DFT results

## NiSe₂O₇ [No. 4]
r2SCAN+U+rVV10 results
net magnetization: 0.00 Bohr magnetons per atom